Calculated properties

compound, space group, case, theory, density of states within about 0.4 eV of the Fermi level [states/eV per atom]
Hf5S2Se6Te2, P3m1, "neutral Te vacancy (site 2 of 2), 45-atom cell", HSE06+D3(BJ), 0.225